{"formula": "tetragonal LiGaGeSe4", "sg": "I-4", "xc": "DFT-r2SCAN", "enthalpy of formation [eV per atom]": -0.7}
{"formula": "tetragonal rubidium chromium fluoride (RbCrF4)", "sg": "P4/mmm", "xc": "DFT-r2SCAN", "enthalpy of formation [eV per atom]": -3.1}
{"formula": "monoclinic RhReAs2Te2", "sg": "P21", "xc": "r2SCAN+rVV10", "enthalpy of formation [eV per atom]": -0.3}
{"formula": "TaPt6Sb", "sg": "P21/m", "xc": "DFT-r2SCAN", "enthalpy of formation [eV per atom]": -0.4}